First-principles data

r²SCAN+rVV10 run on amorphous Hf0.52Nb0.23Al0.14La0.11Ox (remark: a learned potential made the glass; this method failed its lab check; its conductivities tend to be low) finished: thermal conductivity at 100 K from Allen-Feldman theory = 0.379 W/m·K, thermal conductivity at 150 K from Allen-Feldman theory = 0.528 W/m·K, thermal conductivity at 200 K from Allen-Feldman theory = 0.642 W/m·K, thermal conductivity at 250 K from Allen-Feldman theory = 0.727 W/m·K, thermal conductivity at 400 K from Allen-Feldman theory = 0.868 W/m·K, thermal conductivity at 500 K from Allen-Feldman theory = 0.913 W/m·K